DFT results

According to DFT-r2SCAN, AlNi$_3$Mg$_2$ (P6$_3$/mmc) has a nearest neighbours (Ni–Al) of 2.40 Å, a nearest neighbours (Ni–Ni) of 2.40 Å and a nearest neighbours (Mg–Ni) of 2.76 Å.